Simulation summary

- LiO in P-62m, hexagonal: DFT (PBEsol) lowest zone-center optical phonon frequency (negative if imaginary) 110.1 cm⁻¹, mean high-frequency relative permittivity 2.916, long-wavelength index of refraction (isotropic average) 1.708, extraordinary minus ordinary refractive index 0.300
- ordered Hf0.5Zr0.5O2 in P-4m2, tetragonal, +3% uniaxial deformation along [110], cell otherwise fixed: DFT (PBEsol) (remark: doubtful) hole effective mass (harmonic mean over directions) 1.444 m_e
- Mn5Si3-type Y5Si3, under uniaxial strain of -1% in the [0001] direction: DFT (PBEsol) average volume per atom 23.7 A^3/atom
- wurtzite GaN in P63mc, +0.75% biaxial strain in the (0001) plane: Tersoff (force field) energy relative to the unstrained structure 1.680 meV per atom, average in-plane stress (σxx + σyy)/2 (tensile > 0) 3.118 GPa
- InAlS3 in P63/mmc, hexagonal: DFT (PBE) hole effective mass (harmonic mean over directions) 0.803 m_e
- TiTaN2 in P4/mmm, tetragonal: LAK (remark: doubtful: it includes the strain energy of another functional's geometry) formation enthalpy -1.34 eV/atom
- Sr2OSe in R-3m, rhombohedral: DFT (PBE) average volume per atom 23.8 A^3/atom
- TiAl3O6 in R3, rhombohedral: DFT-LDA electronic density of states near the Fermi level (within about 0.2 eV) 0.555 states/eV per atom, spin polarisation in the vicinity of the Fermi level 99.99 %, max. atomic spin moment ms 0.759 μB
- Li4AgInSn2 in R-3m, rhombohedral, under uniaxial strain of +1.5% in the [11-20] direction: DFT-LDA electronic density of states near the Fermi level (within about 0.2 eV) 0.332 states/eV per atom
- ZrSnS2Se2 in P3m1, -2% uniaxial strain along [1-100]: PET-MAD-S 1.6+D3(BJ) (machine-learned potential) average volume per atom 24.1 A^3/atom
- WSSe in P-6m2, hexagonal, (0001) in-plane biaxial strain of -1%: PBE+D3(BJ) hole effective mass (harmonic mean over directions) 0.753 m_e, energy relative to the unstrained structure 3.084 meV per atom, average in-plane stress (σxx + σyy)/2 (tensile > 0) -2.692 GPa
- HfSiCSn in R3m, rhombohedral: PBE+rVV10L electronic density of states near the Fermi level (within about 0.2 eV) 0.533 states/eV per atom, average Fermi velocity 3.662 10⁵ m/s
- ZrNbO4 in C2/m, monoclinic: DFT (PBEsol) average volume per atom 13.2 A^3/atom
- TaAs in I41md, tetragonal: DFT (r2SCAN) compression modulus 188 GPa
- ZrWO5 in Pm: GLLB-SC calculated minimum direct band gap 2.427 eV
- Co3NiCu3Zn in P-6m2, hexagonal, 4 GPa: DFT (r2SCAN) magnetic moment 0.69 μB per atom
- Ga4N in Pm-3m: SevenNet-l3i5 (machine-learned potential) average volume per atom 15.3 A^3/atom
- AgAu2Ga in F-43m, cubic: revPBE calculated bandgap 0.00 eV
- Cu3Au-type Pt3Sn, 6 GPa: DFT (PBEsol) electronic density of states near the Fermi level (within about 0.2 eV) 0.296 states/eV per atom, average Fermi velocity 3.080 10⁵ m/s
- TaMo3S2Te6 in P-6m2, hexagonal: r2SCAN+rVV10 (remark: doubtful: it includes the strain energy of another functional's geometry) formation enthalpy -0.43 eV/atom
- Cs2PdF6 in Fm-3m, cubic: DFT (r2SCAN) (remark: without LO-TO splitting) highest Γ-point phonon frequency 588 cm⁻¹
- CsSrCl3 in P1, triclinic, sheared by +1.5% between the [100] and [010] axes: PET-OMat-S (machine-learned potential) (remark: doubtful) energy relative to the unstrained structure 0.155 meV per atom, σ_shear 0.091 GPa
- Sn3CGe2 in I-4m2: r2SCAN+rVV10 formation enthalpy 0.45 eV/atom
- ZnSiN2 in R3m, rhombohedral, -2.25% uniaxial deformation along [11-20], cell otherwise fixed: HSE06@PBE calculated bandgap 2.26 eV